| Formula | Space group | Case | Method | Remark | Result | expt. |
|---|---|---|---|---|---|---|
| rutile (TiO$_2$) | - | under an applied pressure of 3 GPa | PBEsol | - | hole mass (harmonic mean over directions) 2.675 m_e | TiO2 (anatase, I41/amd) at ambient pressure: hole mass 0.8 m_e |
| Li3 O2 Rb1 | P-3m1 | - | r2SCAN+D3(BJ) | - | hole mass (harmonic mean over directions) 6.475 m_e | - |
| C6 Ge1 Si5 | P3m1 | - | LDA | - | hole mass (harmonic mean over directions) 0.601 m_e | - |
| Zn3MoN4 | Pmc21 | - | PBEsol | - | hole mass (harmonic mean over directions) 1.310 m_e; energy relative to the Pmn21 order 136.0 meV/atom | - |
| Zn2SSe | P3m1 | +0.5% biaxial strain in the (0001) plane | r²SCAN | - | hole mass (harmonic mean over directions) 0.378 m_e; energy relative to the unstrained cell 0.477 meV/atom; mean in-plane stress, positive in tension 0.716 GPa | - |
| Li7 O6 Ta1 | R3 | uniaxial strain ε = +1.5% along [1-100] | PBEsol | - | hole mass (harmonic mean over directions) 1.143 m_e; energy relative to the unstrained cell 0.667 meV/atom; uniaxial stress, positive in tension 1.817 GPa | - |
| Al1 N3 Sc1 Y1 | Imm2 | - | mBJ | - | hole mass (harmonic mean over directions) 0.453 m_e | - |
| ZnSnO2 | P4mm | - | PBE+D3(BJ) | doubtful | hole mass (harmonic mean over directions) 1.020 m_e | - |
| B1 N1 | Fmm2 | uniaxial strain ε = -3% along [010] | GFN1-xTB (tight binding) | doubtful | hole mass (harmonic mean over directions) 1.373 m_e | - |
| Ge1 S5 Se3 Sn3 | Pm | +1.6% biaxial (001) strain at constant perpendicular cell length | LDA | doubtful: the k-points may have missed a band edge, or a crossing of bands | hole mass (harmonic mean over directions) 0.631 m_e | - |
| Ag2 Ba1 O2 | I4$_1$/amd | - | PBEsol | doubtful: the differences between the cells may be largely numerical noise or rounding | hole mass (harmonic mean over directions) 0.563 m_e | - |
| chalcopyrite NaPN$_2$ | I-42d | under biaxial strain of -2.4% in the (001) plane | PBE | - | hole mass (harmonic mean over directions) 1.892 m_e; energy relative to the unstrained cell 8.316 meV/atom; mean in-plane stress, positive in tension -5.084 GPa | - |
| Hf1 Se4 Zr1 | - | nanosheet | PBE | - | hole mass (harmonic mean over directions) 0.171 m_e | - |
| Ag2 Br2 I1 Na1 | P3m1 | - | PBEsol | - | hole mass (harmonic mean over directions) 0.768 m_e; shear modulus (Hill average) 10.24 GPa; Young's modulus (Hill average) 27.96 GPa; elastic constant C11 48.90 GPa; elastic constant C12 29.38 GPa | - |
| tetragonal BaTiO3 | P4mm | -3% biaxial strain in the (100) plane | LAK | - | hole mass (harmonic mean over directions) 1.181 m_e; energy relative to the unstrained cell 19.88 meV/atom; mean in-plane stress, positive in tension -8.065 GPa | - |
| BaSr2Ti3O9 | P-3m1 | - | PBEsol | doubtful | hole mass (harmonic mean over directions) 1.236 m_e | - |
| SnSi6C7 | R3m | +1% biaxial strain in the (0001) plane | GFN1-xTB (tight binding) | - | hole mass (harmonic mean over directions) 1.075 m_e | - |
| O5 Ta2 | Pmm2 | uniaxial strain ε = -1% along [100] | PBE | - | hole mass (harmonic mean over directions) 1.919 m_e; energy relative to the unstrained cell 2.273 meV/atom; uniaxial stress, positive in tension -5.281 GPa | - |
| PbZrO2Se | P4mm | -2% biaxial strain in the (100) plane | PBE | - | hole mass (harmonic mean over directions) 0.546 m_e; energy relative to the unstrained cell 7.304 meV/atom; mean in-plane stress, positive in tension -2.926 GPa | - |
| Ge5Si11 | Pm | -1% biaxial strain in the (001) plane | PBE | - | hole mass (harmonic mean over directions) 0.169 m_e; energy relative to the unstrained cell 2.621 meV/atom; mean in-plane stress, positive in tension -2.011 GPa | - |
| Mg2 O3 Zn1 | P-3m1 | under biaxial strain of +1% in the (0001) plane | revTPSS | - | hole mass (harmonic mean over directions) 1.060 m_e; energy relative to the unstrained cell 1.425 meV/atom; mean in-plane stress, positive in tension 3.523 GPa | - |
| Hf1 O8 Ti3 | Cm | - | PBEsol | - | hole mass (harmonic mean over directions) 1.359 m_e | - |
| Al3 Ga1 O8 Zn2 | Cm | uniaxial strain ε = +3% along [010] | LDA | doubtful | hole mass (harmonic mean over directions) 1.457 m_e | - |
| S1 Se2 Te1 Zn4 | Pmm2 | uniaxial strain ε = -2% along [100] | PBEsol | doubtful | hole mass (harmonic mean over directions) 0.236 m_e | - |
| Mo1 Se1 Te1 | P6$_3$mc | - | optB88-vdW | - | hole mass (harmonic mean over directions) 1.066 m_e; shear modulus (Hill average) 26.42 GPa; Young's modulus (Hill average) 65.72 GPa; elastic constant C11 136.7 GPa; elastic constant C12 37.62 GPa | - |
| F3 In1 | Pm-3m | - | PW91 | doubtful | hole mass (harmonic mean over directions) 3.226 m_e | - |
| Au1 Li1 O1 | Cmme | - | PBEsol | - | hole mass (harmonic mean over directions) 0.386 m_e; shear modulus (Hill average) 10.53 GPa; Young's modulus (Hill average) 30.07 GPa; Poisson's ratio (Hill average) 0.428; longitudinal speed of sound in a polycrystal 3.144 km/s | - |
| Ge1 N8 Si5 | Cc | uniaxial strain ∥ [100]: -2.4%, transverse dimensions constant | r²SCAN | - | hole mass (harmonic mean over directions) 1.454 m_e; uniaxial stress, positive in tension -10.00 GPa | - |
| I4 Li1 Na3 | R-3m | - | PBEsol | - | hole mass (harmonic mean over directions) 0.831 m_e | - |
| Al1 Ga1 In2 O6 | R3 | under +1.5% shear between [1-100] and [0001] | PBEsol | doubtful | hole mass (harmonic mean over directions) 1.656 m_e | - |
| Ge1 Hf2 O8 Si1 | Cmm2 | under +5.4% shear between [001] and [100] | PBEsol | - | hole mass (harmonic mean over directions) 2.054 m_e; energy relative to the unstrained cell 11.17 meV/atom; shear stress 6.283 GPa | - |
| Mn1 S2 Zn1 | Cm | - | PBEsol | doubtful | hole mass (harmonic mean over directions) 0.785 m_e | - |